{"compound": "Na2Pb2TeSe2", "space_group": "R-3m", "method": "r²SCAN", "E_form [eV atom⁻¹]": -0.86}
{"compound": "Ca2Cd2As2Se", "space_group": "R-3m", "system": "(0001) surface", "method": "r²SCAN+rVV10", "surface formation energy [J m⁻²]": 0.69}
{"compound": "PbSiO4", "space_group": "#141", "method": "r²SCAN", "atomic volume [Å^3/atom]": 11.6}
{"compound": "Zr9Ga2C6", "space_group": "#10", "method": "r²SCAN", "volumetric mass density [g/cc]": 6.42, "energy relative to competing phases [meV per atom]": 32, "cohesive energy E_c [eV atom⁻¹]": 6.92, "DOS at the Fermi level [per eV per atom]": 0.33}
{"compound": "CaBi2O4", "space_group": "C2/m", "method": "r²SCAN+U", "compression modulus [GPa]": 26}
{"compound": "CuTe", "space_group": "F-43m", "method": "r²SCAN", "calculated bandgap energy [eV]": 0.00}
{"compound": "BaLaFeHfO6", "space_group": "#7", "system": "ion: O, by: vacancy, directions: 1", "method": "HSE06 (on a learned potential's structures, which DFT didn't relax again where its forces were small, with any size correction from that potential's own relaxations, and in HSE06's lattice)", "remark": "here with no correction for the supercell's size", "O vacancy migration barrier along the lowest-energy path (HSE06) [eV]": 0.60}
{"compound": "Ca3GeO", "space_group": "#166", "system": "interstitial hydrogen", "method": "the study of a defect (r²SCAN, against HSE06's band edges)", "ΔE_f of the defect at midgap under optimal growth conditions for its formation [eV]": 0.78}
{"compound": "BaNbTcO7", "space_group": "#148", "method": "r²SCAN", "shear modulus μ [GPa]": 24, "elastic modulus (E) [GPa]": 64}
{"compound": "Er2RhSi3(10-12) slab", "space_group": "#194", "method": "r²SCAN+rVV10", "WF [eV]": 3.47}
{"compound": "MgIr3Ge2", "space_group": "#62", "method": "r²SCAN", "volumetric mass density [g/cc]": 13.39, "energy relative to competing phases [meV per atom]": 77, "cohesive energy E_c [eV atom⁻¹]": 5.46, "DOS at the Fermi level [per eV per atom]": 0.32}
{"compound": "CdSiAsP", "space_group": "I212121", "method": "HSE", "calculated bandgap energy [eV]": 1.83}
{"compound": "1T-germanium ditelluride", "method": "r²SCAN+D4", "volumetric mass density [g/cc]": 6.35, "energy relative to competing phases [meV per atom]": 135, "DOS at the Fermi level [per eV per atom]": 0.61}
{"compound": "Ca4Sb3", "space_group": "#220", "method": "r²SCAN", "calculated bandgap energy [eV]": 0.00}
{"compound": "TaW7", "space_group": "#229", "method": "r²SCAN+rVV10", "volumetric mass density [g/cc]": 19.04, "energy relative to competing phases [meV per atom]": 1, "cohesive energy E_c [eV atom⁻¹]": 8.45, "DOS at the Fermi level [per eV per atom]": 0.36}
{"compound": "LiFe2Ir4Ga", "space_group": "#141", "method": "r²SCAN", "magnetic moment [Bohr magnetons per atom]": 1.05}
{"compound": "Sr13Nd3Al8Ta8O48", "space_group": "F-43m", "system": "neutral O vacancy", "method": "r²SCAN", "remark": "4f moments left out", "change in total supercell magnetisation on introducing a vacancy [μ_B]": 0.08}
{"compound": "Sn7Nb12O44", "space_group": "#2", "method": "HSE", "calculated direct band gap [eV]": 4.25}
{"compound": "Sn2GeO6", "space_group": "#60", "method": "r²SCAN+rVV10", "atomic volume [Å^3/atom]": 10.9}
{"compound": "Ca4Cd2As2Se3", "space_group": "#164", "system": "neutral vacancy on the selenium sublattice, Se-rich growth conditions", "method": "r²SCAN+rVV10", "formation enthalpy [eV]": 5.19}
{"compound": "Cs2CdGeSe4", "space_group": "I-42m", "method": "HSE06+D3", "calculated direct band gap [eV]": 3.02, "volumetric mass density [g/cc]": 5.22}
{"compound": "RuIr2Zn9(10-11) slab", "space_group": "#194", "method": "r²SCAN", "WF [eV]": 4.32}
{"compound": "Rb2La2S3", "space_group": "#166", "method": "r²SCAN+rVV10", "compression modulus [GPa]": 23}
{"compound": "Zr9Be8PbSi8Bi", "space_group": "#156", "method": "GGA-PBEsol", "compression modulus [GPa]": 121}